RPBE at r2SCAN's lattice run on diamond cubic Si [Fd-3m], Sb on Si's site next to interstitial N, charge +2, Cs symmetry finished: mean bond length d_N–Si from the defect N to its 2 nearest Si atoms (64-atom host supercell, 1×1×1 k-mesh) = 1.734 Å